1. amorphous InGaZnO4 of low density (5.53 g/cm³), Ga atom (bonded to 4 O; 3.88 Å from the defect) at an O vacancy holding two H (charge 0; as two H on metals; the missing O was bonded to 3 In and 1 Ga; nearest metals Ga at 1.9 Å, In at 2.3 Å, In at 2.4 Å, In at 2.8 Å and In at 3.6 Å): r²SCAN (remark: not checked against measurements; a learned potential made the glass; includes a lasting rearrangement of the glass; with the core hole its sign may differ) initial-state Ga 1s core-level binding energy shift relative to the Ga average in the defect-free film 0.16 eV, Ga 1s binding energy shift without final-state effects, relative to the same atom in the absence of the defect -0.14 eV